{"formula": "amorphous Ge47Se53", "xc": "r²SCAN+rVV10", "remark": "a learned potential made the glass", "density ρ [g/cm^3]": 4.69}
{"formula": "amorphous (SnO2)0.765(Al2O3)0.235", "xc": "r²SCAN+rVV10", "remark": "a learned potential made the glass; this method failed its lab check; its conductivities tend to be low", "κ_AF at 300 K [W/(m K)]": 0.875, "thermal diffusivity at 300 K [mm²/s]": 0.350}
{"formula": "amorphous Zr54Ta46", "xc": "DFT-r2SCAN", "remark": "a learned potential made the glass", "density ρ [g/cm^3]": 10.466, "mean coordination number ⟨r⟩": 12.46, "average nearest-neighbor bond length [Å]": 3.107, "formation energy per atom (E_form) [eV atom⁻¹]": 0.183}
{"formula": "SiON glass (34.7 at.% Si, 56.8 at.% O and 8.5 at.% N)", "xc": "r²SCAN+rVV10", "remark": "a learned potential made the glass", "high-frequency dielectric constant": 2.37, "ε(0)": 4.31}
{"formula": "amorphous In6Sb13Se81 (at.%)", "xc": "r²SCAN+rVV10", "remark": "a learned potential made the glass; this method failed its lab check; its conductivities tend to be low", "Allen-Feldman thermal conductivity at 100 K [W/(m K)]": 0.129, "Allen-Feldman thermal conductivity at 150 K [W/(m K)]": 0.135, "Allen-Feldman thermal conductivity at 200 K [W/(m K)]": 0.138, "Allen-Feldman thermal conductivity at 250 K [W/(m K)]": 0.139, "Allen-Feldman thermal conductivity at 400 K [W/(m K)]": 0.140, "Allen-Feldman thermal conductivity at 500 K [W/(m K)]": 0.141}
{"formula": "amorphous Hf89La11 oxynitride with 5% N", "xc": "r²SCAN with HSE06's shift", "remark": "a learned potential made the glass", "theoretical optical gap E_opt from Tauc extrapolation [eV]": 4.716, "index of refraction (n) for 633 nm light": 2.122}
{"formula": "amorphous Si41C25B23H11 (density 2.275 g/cm³)", "xc": "r²SCAN+rVV10", "remark": "a learned potential made the glass", "isochoric specific heat capacity from harmonic phonons at 500 K [J/g·K]": 1.14, "isochoric specific heat capacity from harmonic phonons at 600 K [J/g·K]": 1.21}
{"formula": "amorphous Hf65Ta35 oxide", "xc": "r²SCAN+rVV10", "remark": "a learned potential made the glass; this method failed its lab check; its conductivities tend to be low", "Allen-Feldman thermal conductivity at 600 K [W/(m K)]": 0.976}
{"formula": "amorphous Ge30Te34Se36 (at.%)", "xc": "r²SCAN with HSE06's shift", "remark": "a learned potential made the glass; this method failed a lab check: Tauc gap, between like materials", "theoretical optical gap E_opt from Tauc extrapolation [eV]": 0.989}
{"formula": "amorphous (ZnO)0.75(SnO2)0.16(GeO2)0.09", "xc": "r²SCAN+rVV10", "remark": "a learned potential made the glass", "high-frequency dielectric constant": 4.10, "ε(0)": 12.7}
{"formula": "amorphous Hf0.51La0.37Zr0.12O0.8N0.68", "xc": "r²SCAN+rVV10", "remark": "a learned potential made the glass", "high-frequency dielectric constant": 5.67, "ε(0)": 26.4}
{"formula": "amorphous (TiO2)0.73(PbO)0.27", "xc": "r²SCAN+rVV10", "remark": "a learned potential made the glass", "300 K min. thermal conductivity (Cahill-Pohl) [W/(m K)]": 0.86, "high-T Cahill-Watson-Pohl minimum thermal conductivity [W/(m K)]": 0.94, "longitudinal sound speed c_L [km/s]": 4.55, "transverse acoustic velocity [km/s]": 2.42}